When the aqueous [Fe(H<sub>2</sub>O)<sub>6</sub>]²⁺ ion (octahedral, quintet) is calculated with B3LYP-D4/C-PCM with 12 explicit outer waters, the average Fe–O distance to the coordinated water molecules is 2.172 Å, the average number of HBs donated to the outer solvating waters is 11.7 and the average number of solute–outer water hydrogen bonds with the solute as acceptor is 2.7.